Computed values

When a (1 0 0)-oriented surface of FeCo4 (I4/m, No. 87) (9.4 Å slab) is calculated with r²SCAN+rVV10, the net spin moment is 2.13 μ_B/atom.